Simulation summary

## HfZrAs [Pnnm]
DFT (r2SCAN) results
volume per atom: 20.0 Å^3/atom

## Eu3Ge5 [P-62m]
DFT (r2SCAN) results
formation energy from the elements: -0.67 eV per atom

## Pd2HfGa [P6_3/mmc], V_{Hf}^{0}
DFT (r2SCAN) results
ΔM_tot per vacancy: 0.00 μ_B

## Pt2Si [I4/mmm]
DFT (LDA) results
formation energy from the elements: -0.76 eV per atom
observed: formation enthalpy -213.4 kJ/mol

## SmCu6In6 [Immm]
DFT (r2SCAN) results
shear modulus G: 55 GPa
elastic modulus: 139 GPa

## In5P3Te3 [Pmm2]
r²SCAN+rVV10 results
crystallographic density Dx: 5.29 g/cc
decomposition energy ΔEd (compound minus competing phases): 18 meV/atom
cohesive energy: 3.21 eV per atom

## α-AlF3 [R-3c]
r²SCAN+rVV10 results
shear modulus G: 73 GPa
elastic modulus: 149 GPa

## Cu2NiO4 [C2/c]
DFT (r2SCAN) results
shear modulus G: 64 GPa
elastic modulus: 168 GPa